First-principles data

HSE06 run on substitutional F on the O site in amorphous In-Ga-O (In:Ga = 2:1), at an O site originally bonded to Ga at 1.92 Å, Ga at 1.93 Å, In at 2.12 Å, In at 2.17 Å (remark: a learned potential made the glass; not checked against measurements; one site in one model) finished: (−/+) CTL below the CBM = -1.50 eV
DD-PBE0 run on single F-for-O substitution in an amorphous oxide with cation composition In:Ga:Zn = 1:3:6, at an O site originally bonded to Zn at 1.97 Å, Zn at 1.97 Å, Zn at 1.98 Å, Zn at 2.07 Å (remark: a learned potential made the glass; not checked against measurements; one site in one model; the ion has left its site, so it's more like an interstitial near a neutral vacancy) finished: (−/+) CTL below the CBM = 0.03 eV
DD-PBE0 run on O interstitial in 3:1:1 (In:Ga:Zn) amorphous In-Ga-Zn oxide, at a site where it rests at charge 0 as a peroxide ion, with O bonded to In at 2.11 Å, In at 2.11 Å, and O bonded to Zn at 2.06 Å, In at 2.15 Å (remark: a learned potential made the glass; not checked against measurements, and a related check on crystals missed; one site in one model) finished: (2−/0) CTL below the CBM = 1.14 eV, (2−/0) CTL above the VBM = 1.86 eV
HSE06 run on interstitial O in non-crystalline In-Zn oxide of metal ratio In:Zn = 2:1, at a site where it rests at charge 0 as a peroxide ion, with O bonded to Zn at 2.03 Å, In at 2.18 Å, Zn at 2.44 Å, and O bonded to Zn at 2.09 Å, In at 2.28 Å, In at 2.56 Å (remark: a learned potential made the glass; not checked against measurements, and a related check on crystals missed; the RPA puts such levels lower in energy; one site in one model) finished: (2−/0) CTL below the CBM = 0.34 eV
HISS run on Cl on O's site in amorphous InGaZnO4, at an O site originally bonded to Zn at 1.91 Å, In at 2.16 Å, In at 2.16 Å, In at 2.29 Å (remark: a learned potential made the glass; not checked against measurements; one site in one model) finished: (−/+) CTL below the CBM = -0.62 eV
r²SCAN run on an O vacancy in amorphous In-Ga-Zn oxide (In:Ga:Zn = 3:1:2), 168-atom sample no. 6 (remark: a learned potential made the glass; not checked against measurements; the RPA puts such levels lower in energy; corrected for the glass's own relaxation) finished: (+2/0) charge transition level below the conduction band minimum, between the most stable site of each charge state = -0.49 eV
HISS run on substitutional N on the O site in amorphous In-Ga-O (In:Ga = 3:1), at an O site originally bonded to Ga at 1.85 Å, In at 2.17 Å, In at 2.31 Å, In at 2.32 Å (remark: a learned potential made the glass; not checked against measurements, and a related check on crystals missed; one site in one model; includes a lasting rearrangement of the glass) finished: (−/+) CTL below the CBM = 0.95 eV, (−/+) CTL above the VBM = 2.23 eV
DD-PBE0 run on substitutional N on the O site in amorphous In-Ga-O (In:Ga = 1:2), at an O site originally bonded to Ga at 1.84 Å, Ga at 1.88 Å, In at 2.17 Å (remark: a learned potential made the glass; not checked against measurements, and a related check on crystals missed; one site in one model; includes a lasting rearrangement of the glass) finished: (−/+) CTL below the CBM = 1.26 eV, (−/+) CTL above the VBM = 2.53 eV
r²SCAN run on H interstitial in 10:1:1 (In:Ga:Zn) amorphous In-Ga-Zn oxide, mean over samples (remark: a learned potential made the glass; not checked against measurements; the RPA puts such levels lower in energy) finished: position of the (+1/-1) defect level below the bottom of the conduction band (energetically most favourable site for each charge, hydride centres only at -1) = -1.36 eV
HISS run on substitutional Cl on the O site in amorphous In-Ga-O (In:Ga = 1:1), at an O site originally bonded to Ga at 2.02 Å, In at 2.09 Å, In at 2.17 Å, In at 2.33 Å (remark: a learned potential made the glass; not checked against measurements; one site in one model; the ion has left its site, so it's more like an interstitial near a neutral vacancy) finished: (−/+) CTL below the CBM = 0.24 eV
HSE06 run on nitrogen-on-oxygen substitutional defect in Ga₂O₃ (amorphous), at an O site originally bonded to Ga at 1.86 Å, Ga at 1.86 Å, Ga at 1.91 Å (remark: a learned potential made the glass; not checked against measurements, and a related check on crystals missed; the RPA puts such levels lower in energy; one site in one model; includes a lasting rearrangement of the glass) finished: (−/+) CTL below the CBM = 1.18 eV
r²SCAN run on molecular O₂ interstitial defect in amorphous InGaO (In/Ga = 1/5), at a site beside a void where it rests at charge 0 as a triplet O2 molecule, with O bonded to no metal, and O bonded to no metal (remark: a learned potential made the glass; not checked against measurements, and a related check on crystals missed; one site in one model) finished: (2−/0) CTL below the CBM = 0.50 eV, (−/0) CTL below the CBM = 0.61 eV, (2−/−) CTL below the CBM = 0.40 eV
HISS run on single N-for-O substitution in an amorphous oxide with cation composition In:Ga:Zn = 2:2:1, at an O site originally bonded to Zn at 1.91 Å, In at 2.14 Å, In at 2.18 Å, In at 2.25 Å (remark: a learned potential made the glass; not checked against measurements, and a related check on crystals missed; a single hole may be bound too weakly; one site in one model) finished: (0/+) CTL below the CBM = 1.50 eV, (−/0) CTL below the CBM = 0.71 eV, (0/+) CTL above the VBM = 2.03 eV, (−/0) CTL above the VBM = 2.82 eV
HISS run on substitutional F on the O site in amorphous Ga-Zn-O (Ga:Zn = 5:1), at an O site originally bonded to Ga at 1.84 Å, Ga at 1.92 Å, Ga at 1.96 Å (remark: a learned potential made the glass; not checked against measurements; one site in one model) finished: (−/+) CTL below the CBM = -0.19 eV
HISS run on N on O's site in amorphous In-Ga-Zn oxide (In:Ga:Zn = 2:1:1), at an O site originally bonded to Ga at 1.83 Å, Ga at 1.84 Å, Zn at 2.03 Å (remark: a learned potential made the glass; not checked against measurements, and a related check on crystals missed; one site in one model) finished: (−/+) CTL below the CBM = 1.23 eV, (−/+) CTL above the VBM = 2.16 eV
DD-PBE0 run on N on O's site in amorphous In-Ga-Zn oxide (In:Ga:Zn = 1:4:1), at an O site originally bonded to Ga at 1.88 Å, Ga at 1.89 Å, Ga at 2.00 Å (remark: a learned potential made the glass; not checked against measurements, and a related check on crystals missed; one site in one model; may include the glass's own relaxation; includes a lasting rearrangement of the glass) finished: (−/+) CTL below the CBM = 1.97 eV, (−/+) CTL above the VBM = 2.19 eV